Computed values

CsCl-type RhAl, Mo substitutional on Al, 1 in 16
functional: DFT-r2SCAN
DOS within ~0.4 eV of EF: 0.411 states/eV per atom
spin polarization ratio near the Fermi energy: 18.00 %
largest atomic spin magnetic moment: 1.458 μB

Cu4Zn2SiGeSe6Te2 (space group Pm, no. 6)
functional: PET-MAD-S 1.6 (machine-learned potential)
average volume per atom: 23 Å³/atom

CuHfNS (space group R-3m), (11-20) surface, 5.4 Å film
functional: DFT-PBEsol
ionization potential: 4.8 eV

TiTaMo2 (space group P4/mmm, no. 123)
functional: DFT-HSE06
DOS within ~0.4 eV of EF: 1.044 states/eV per atom

NbSi4C5 (space group P3m1)
functional: optB88-vdW
DOS within ~0.4 eV of EF: 0.235 states/eV per atom

Ni3Ge2 (space group R-3m, no. 166)
functional: DFT-PBEsol
DOS within ~0.2 eV of EF: 0.582 states/eV per atom

Cs2Rb2HgBi2 (11-20) (space group R-3m, no. 166), 6.4 Å film
functional: DFT (LDA)
theoretical Eg^dir: 0.444 eV

In2GaAs2Sb (space group P1, no. 1), Zn substitutional on Ga (next to 3 As and 1 Sb), 1 in 6
functional: DFT (LDA)
remark: doubtful: it includes the strain energy of another functional's geometry
energy of substitution: 0.4 eV

Ti3Ni4 (space group R-3, no. 148), Ta substitutional on Ni (14-fold site), 1 in 16
functional: DFT-PBEsol
DOS within ~0.4 eV of EF: 0.983 states/eV per atom

HfZr12Al3 (space group P4/mmm, no. 123), neutral Zr monovacancy (site 5 of 5), 32-atom cell
functional: DFT-PBEsol
DOS within ~0.4 eV of EF: 1.075 states/eV per atom

Cr2NbMoN4 (space group P3m1)
functional: DFT-r2SCAN
remark: without LO-TO splitting
highest-frequency Γ mode without LO–TO splitting: 636 cm^-1

Ta6Al7 (10-11) (space group R-3m, no. 166), 13.1 Å film
functional: DFT-r2SCAN
surface energy: 2.2 J/m^2

Cu2ZnGeTe4 (space group I-4, no. 82)
functional: DFT-HSE06
theoretical energy gap between occupied and unoccupied states: 0.552 eV

Ca2Ni3P4 (space group P-4m2, no. 115)
functional: r²SCAN+rVV10
DOS within ~0.4 eV of EF: 0.475 states/eV per atom

SrHfO3 (space group Cmcm, no. 63)
functional: N12
theoretical largest gap near EF: 3.993 eV
theoretical energy gap between occupied and unoccupied states: 3.993 eV
experiment: SrHfO3 (cubic perovskite, Pm-3m): band gap = 6.1 eV

Pb4GeTe5 (110) (space group I4, no. 79), 21.3 Å film
functional: N12
remark: doubtful: it includes the strain energy of another functional's geometry
surface energy: 0.2 J/m^2

TiFeCuAl (space group F-43m, no. 216)
functional: DFT-PBEsol
formation enthalpy: -0.3 eV atom⁻¹

Ta5Nb2C7 (space group R-3m, no. 166)
functional: DFT-PBEsol
elastic stiffness constant C33: 583.9 GPa
elastic stiffness constant C44: 273.1 GPa
Poisson's ratio (Voigt–Reuss–Hill average): 0.221

CdZnGeO4 (space group Imma, no. 74), In substitutional on Zn, 1 in 4
functional: AM05
remark: doubtful: it includes the strain energy of another functional's geometry
energy of substitution: 0.5 eV

Sr2CuAu3Sn4 (space group P1, no. 1)
functional: SevenNet-0 (machine-learned potential)
isotropic shear modulus μ (Hill approximation): 11.25 GPa
polycrystalline Young's modulus (Hill): 31.60 GPa
frequency of the highest optical mode at Γ in the computed cell: 152.2 cm^-1
ΔE_mix vs. C2/m SrCu2Sn2 and C2/m SrAu2Sn2: 2.259 meV atom⁻¹
Poisson's ratio (Voigt–Reuss–Hill average): 0.404
aggregate compressional wave velocity VP: 2.867 km/s

Hf8Ni4AsP3 (space group Cm)
functional: MACE-MPA-0 (machine-learned potential)
S-wave velocity of the polycrystalline material: 2.580 km/s
Debye temperature ΘD from the average sound velocity: 337.1 K

Ga3N2As (space group P63mc, no. 186), neutral Ga monovacancy (next to 3 N), 48-atom cell
functional: LAK
theoretical energy gap between occupied and unoccupied states: 0.000 eV

Ag2Zn2Sn (space group P4/mbm, no. 127)
functional: PET-OMAD-S (machine-learned potential)
elastic stiffness constant C44: 24.48 GPa
Poisson's ratio (Voigt–Reuss–Hill average): 0.394

Pb3SnSSe3 (space group Amm2), neutral Se vacancy (next to 4 Pb and 2 Sn), 32-atom cell, from the pure elements
functional: vdW-DF-C09
remark: doubtful: it includes the strain energy of another functional's geometry
formation energy: 2.6 eV